DFT results

crystal & symmetry & system & method & remark & result \\
\hline
vacancy-compensated Ga-doped Pca2₁ Hf₀.₅Zr₀.₅O₂, Ga on 6.25% of cation sites and vacancies on 1.56% of O sites & - & (001) film, biaxial strain ε = +1%, one Hf₁₅Zr₁₅Ga₂O₆₃ quasirandom cell, lowest-lying unconstrained +P to −P path found, 32 f.u. & r²SCAN & not checked against measurements; the path passes a structure below both polar states & energy barrier for polarization reversal 13.1 meV per formula unit \\
elementary step MoO₂Br* + * → MoO₂* + Br* on Mo(321) & - & - & r2SCAN+rVV10//rev-vdW-DF2 & this method puts whole depositions too far uphill & reaction energy E_rxn, non-interacting separate adsorbates -0.95 eV \\
oxygen atom at a regular site near the amorphous Al₂O₃/amorphous In₃GaZn₂O₈ interface & - & 3.9 Å into the amorphous In3GaZn2O8 from interface 1, total charge +1, reaction: O-H → H on another O, sought towards the channel's middle & HSE & one path at one site in one model; may include a change elsewhere in the stack; more than one step, with one saddle converged; the products have a lower arrangement; not checked against measurements & back-reaction barrier, Eb,rev 0.33 eV \\
O-site N dopant in amorphous InGaZnO (In/Ga/Zn = 2/3/1) & - & on a fourfold O site with Ga (1.95, 2.12 Å) and In (2.13, 2.30 Å) neighbors in the pristine host, Fermi energy at the conduction band edge, with respect to ½N₂ and ½O₂ & HISS & a learned potential made the glass; not checked against measurements, and a related check on crystals missed; one site in one model & E^f (q = +1) 6.28 eV; E^f (q = -1) 3.30 eV \\
Pt₅Ga₃ & Cmmm & at the r2SCAN equilibrium geometry, lattice constants ordered c < a < b & r²SCAN & the lattice has imaginary phonons at 295 K in one or more functionals & mean Fermi velocity vF 7.08 ×10⁵ m/s \\
V_O in amorphous In-Ga-Zn-O (In:Ga:Zn = 1:4:1 at. ratio) & - & - & HISS & a learned potential made the glass; not checked against measurements & standard deviation over samples of the long-range migration barrier from the deepest site, charge +2 0.33 eV \\
underdense amorphous InGaZnO₄ of density 5.24 g/cm³ & - & O atom (neighbours Ga at 1.84 Å (which has 4 O), In at 2.11 Å (5 O), In at 2.12 Å (4 O); 2.98 Å from the defect) at an O vacancy (charge +2; the missing O was bonded to 2 In and 2 Zn; nearest metals Zn at 2.3 Å, In at 2.5 Å, Zn at 3.1 Å, Ga at 3.3 Å and In at 3.3 Å) & LAK with a full core hole on r2SCAN geometries & such values missed their lab check; a learned potential made the glass & O K-edge NEXAFS onset shift referenced to the same atom without the defect -0.32 eV; defect-induced shift of the same atom's O K-edge absorption centroid -0.06 eV \\
solid Ru(C13H19)2 (C13H19 has SMILES C=C(C)[CH-]C1=CCC2CC1C2(C)C) & - & molecular crystal, space group P21, 2 formula units per primitive cell, hypothetical packing copied from the Fe analogue & rev-vdW-DF2 & this method missed its lab check on differences between like compounds; this functional's sublimation energies depend on the pseudopotentials & sublimation energy excluding zero-point and thermal contributions 134.8 kJ/mol; sublimation enthalpy at 298 K, estimated as the static lattice energy magnitude minus 2RT 129.8 kJ/mol; cohesive energy of the crystal relative to unrelaxed molecules 138.3 kJ/mol; negative of the monomer deformation energy in the crystal (−E_def) -3.5 kJ/mol \\
monoclinic (P21/c) Hf0.5Zr0.5O2 with Se on 3.12% of the anion sites & - & zero stress, one Hf₁₆Zr₁₆O₆₂Se₂ special quasirandom structure (SQS) & r²SCAN & not checked against measurements & pseudocubic short-axis length 5.166 Å; median of the three pseudocubic lattice parameters 5.269 Å; length of the longest pseudocubic cell edge 5.274 Å \\
gaseous TaCl4(OtBu)⁺ & - & doublet, cation of: (tert-butoxo)tetrachlorotantalum & ωB97X-D3(BJ) & - & net Hirshfeld charge on the Ta atom 0.71 e; Hirshfeld q_min(Cl) -0.04 e; most positive chlorine Hirshfeld atomic charge 0.07 e; Hirshfeld charge of the tert-butoxy group 0.21 e; Hirshfeld spin population ρ_spin(Ta) 0.01; min. Hirshfeld spin on one Cl atom 0.00 \\
bare WC(0001), ending in W versus methylated amorphous SiO2 (a model of SiOCH), with 2.8 Si-CH3 and 1.4 OH per nm² & - & initial uptake of bis(ethylcyclopentadienyl)ruthenium after the inhibitor aniline (100 Pa; a full layer wherever it stays), gas-phase precursor at a pressure of 10 Pa & transition-state theory on r2SCAN+rVV10 (no better than guessing on published processes) & this method missed its lab check on sticking probabilities; first steps on ideal surfaces, not a film's selectivity; one patch of a glass that a learned potential made; the limits are for a further step that takes 1 s or no time; the slab may have a lower form; this approach missed its lab check on selectivity; uptake on SiOCH is rough; uptake on WC(0001) may be too high & lower-bound log₁₀ uptake-rate ratio, WC(0001)/SiOCH, at 150 °C 10.7; upper estimate of the log10 relative uptake rate, WC (0001) versus SiOCH, at 150 °C 14.6 \\
gas-phase dissociative ionization e⁻ + ZnMe(Me-amd) → Zn(Me-amd)⁺ + CH3 + 2 e⁻ & - & Me-amd: N,N'-dimethylacetamidinato & B2GP-PLYP-D3(BJ)//ωB97X-D3(BJ) & not checked against measurements & thermochemical threshold at 0 K 9.58 eV \\